DFT results

r2SCAN+rVV10 predicts that HgPb4S5 in C2/m, no. 12 has a magnetic moment of 0.00 Bohr magnetons per atom.

r²SCAN gives Br4CsKSr in Imma, no. 74 a magnetic moment of 0.00 Bohr magnetons per atom.

r²SCAN gives GeTeTh in I4/mmm, no. 139 a magnetic moment of 0.00 Bohr magnetons per atom.

r²SCAN gives MgMn2NiP2 in P-4m2, no. 115 a density ρ of 4.62 g/cm3, an E_compound − E_competing phases of 193 meV/atom, a cohesive energy (E_coh) of 3.73 eV per atom and a D(EF) of 0.18 per eV per atom.

r²SCAN gives aluminium phosphate (AlPO4) in P-42m, no. 111 a formation energy from the elements of -2.66 eV per atom. Experimentally, AlPO4 (phase not stated) has a formation enthalpy of -1733.8 kJ/mol, or -2.9949 eV/atom (single crystal, 298 K).

r2SCAN+U gives CeLuO3 in Pnma a calculated electronic band gap of 1.79 eV.

HSE06 predicts that AcCuRaSe3 in Cmcm, no. 63 has a calculated electronic band gap of 2.33 eV.

an optimally tuned hybrid (PBE-based) predicts that AgAuF6 in Ia-3, no. 206 has a tuned amount of Fock exchange in the short range of 31.3 % and a spread Ω of the Wannier function used in the optimal tuning of 1.80 Å².

PBE gives hafnium monoboride (HfB) in Cmcm, no. 63 a bulk modulus of 196 GPa.

PBE gives AlLi9 in P4/mmm, no. 123 a magnetic moment of 0.00 Bohr magnetons per atom.

r2SCAN+U gives trirutile Cr2O6W a largest local moment of 2.40 μ_B, a saturation magnetic polarisation Js of 0.00 T and a FM stabilisation energy against the most favourable competing order of -10 meV per magnetic atom. As measured, Cr2O6W (P42/mnm) has an ordered moment of 2.14 μB (for Cr, 4.2 K).

r²SCAN gives LaMn2Si2 in I4/mmm, no. 139 a density ρ of 5.48 g/cm3, an E_compound − E_competing phases of -80 meV/atom, a cohesive energy (E_coh) of 4.58 eV per atom and a D(EF) of 0.58 per eV per atom.

r²SCAN gives KTbTe4 in P4/nbm, no. 125 (remark: 4f moments left out) a magnetic moment of 0.00 Bohr magnetons per atom.

r²SCAN predicts that B2GeO6Sr in P2_1/c, no. 14 has a density ρ of 4.25 g/cm3, an E_compound − E_competing phases of 67 meV/atom and a cohesive energy (E_coh) of 6.05 eV per atom.

HSE06 predicts that CdF4Hg in I4_1/amd, no. 141 has a magnetic moment of 0.00 Bohr magnetons per atom.

r2SCAN+D4 gives AsF8N in P1, no. 1 a volume per atom of 14.2 Å³ per atom.